PET-OMAD-S (machine-learned potential) predicts that Li2Sr2AsP (Pmc21, no. 26) has a polycrystalline transverse sound velocity of 2.762 km/s and a θ_D from elastic constants of 325.8 K.
HSE06 hybrid DFT gives Ba3As2S8 (P-3m1) a theoretical band-gap energy of 2.31 eV.
PBEsol+DMFT predicts that the (0 1 0) surface of RuIrCo4 (Amm2, no. 38) (3.9 Å thin film) has a maximum dynamically screened moment of a d shell in the paramagnetic state of 1.389 μ_B, an instantaneous d-shell moment (maximum over sites) of 1.827 μ_B and a quasiparticle mass enhancement of 2.826.
r2SCAN+SOC gives HfIrGe (P63mc) a density of states N(E) averaged over approximately E_F ± 0.4 eV of 0.527 states/eV per atom.
HSE06 hybrid DFT predicts that the (11-20) surface of Co3PdNi2 (P-6m2, no. 187) (5.1 Å thin film) (remark: doubtful: the run may have ended in a false, metastable or unconverged electronic or spin state) has a largest local spin magnetic moment μ_spin of 2.308 μ_B.
DFT (PBEsol) gives CaMg5ZnCu (Imm2) a density of states N(E) averaged over approximately E_F ± 0.4 eV of 0.470 states/eV per atom and a highest Gamma-point phonon wavenumber of the calculated cell of 282.6 1/cm.
SevenNet-l3i5+D3(BJ) (machine-learned potential) gives SnPt2O6 (C2/m, no. 12) a bulk elastic modulus of 67 GPa.
r2SCAN meta-GGA predicts that the (11-20) surface of Cr2ZnC (R-3m, no. 166) (7.0 Å thin film) has a net spin moment of 1.23 μB/atom.
HSE06 hybrid DFT predicts that the (1 0 0) surface of ScZrIn (I4mm, no. 107) (4.9 Å thin film) has a work function of 3.33 eV.
r2SCAN meta-GGA gives a (0001) film of Nb4W3 (approx. thickness: 13 Å, orientation: {111} (parent cubic basis), substitution: Cr for outermost W) a work function of 4.20 eV.
HSE06 hybrid DFT predicts that Hf5Fe4Ga (P4/mmm, no. 123) (remark: doubtful) has a spin polarisation near the Fermi level of 37.20 %.
DFT (PBEsol) gives a Sn atom occupying an Al lattice site in V6MoAl (Pm-3, no. 200) (sublattice concentration 1/4) a density of states N(E) averaged over approximately E_F ± 0.4 eV of 1.027 states/eV per atom.